Calculated properties

r2SCAN+rVV10 predicts that Bi2Cd (I4/mmm) has a theoretical band-gap energy (incl. SOC) of 0.00 eV.

r2SCAN meta-GGA gives C2La5Sn2 (Pbam) a theoretical band-gap energy (incl. SOC) of 0.00 eV.